Nb₃As₃IBr₂ [Cm, No. 8] by DFT-PBE → mean distance from I to its 2 nearest neighbours 2.806 Å, mean distance from Br to its 2 nearest neighbours 2.662 Å